intermetallic Co8Ni (space group No. 139) by DFT (PBEsol) -> ΔHf 0.02 eV atom⁻¹
Rb2AuI3Br2 (space group P-1) by BEEF-vdW (remark: doubtful: it includes the strain energy of another functional's geometry) -> ΔHf -1.06 eV atom⁻¹
C8H4Cr2Se8P2 (space group Cmce) by r2SCAN+rVV10 -> ΔHf 0.68 eV atom⁻¹
ZrGaNi6 (space group P4/mmm) by vdW-DF-C09 (remark: doubtful: it includes the strain energy of another functional's geometry) -> ΔHf -0.36 eV atom⁻¹
Hf3 Se4 Te2 (space group No. 12) by vdW-DF-cx (remark: doubtful: it includes the strain energy of another functional's geometry) -> ΔHf -1.20 eV atom⁻¹
Cl1 Cs1 F2 (space group No. 194) by DFT (r2SCAN) -> ΔHf -1.84 eV atom⁻¹
lithium gold iodide Li3AuI4 (space group No. 38) by DFT (r2SCAN) -> ΔHf -1.13 eV atom⁻¹
K2CaPbBr6 (space group Fm-3m) by PET-OMAD-S (machine-learned potential) -> ΔHf -1.63 eV atom⁻¹
intermetallic TaCu (space group No. 63) by hybrid DFT (HSE06) -> ΔHf 0.17 eV atom⁻¹
LiO2Cl (space group Cmcm) by DFT-LDA (remark: doubtful: it includes the strain energy of another functional's geometry) -> ΔHf -0.98 eV atom⁻¹
KNa2VO4 (space group I-42m) by SCAN+rVV10 -> ΔHf -2.44 eV atom⁻¹
Ca3SiO5 (space group I4/mcm) by DFT (PBEsol) -> ΔHf -3.02 eV atom⁻¹ [lab value: Ca3SiO5 (phase not stated): formation enthalpy = -2929.2 kJ/mol (single crystal, 298 K)]
intermetallic Fe2PtMnNi4 (space group No. 123) by DFT-LDA -> ΔHf -0.01 eV atom⁻¹
cobalt nickel silicide CoNi5Si3 (space group No. 38) by DFT (PBEsol) -> ΔHf -0.59 eV atom⁻¹
ordered TiTaS0.5Se3.5 (space group No. 156) by HSE06+D3(BJ) (remark: doubtful: it includes the strain energy of another functional's geometry) -> ΔHf -1.11 eV atom⁻¹
intermetallic Co4PtNi (space group No. 187) by DFT (PBEsol) -> ΔHf 0.04 eV atom⁻¹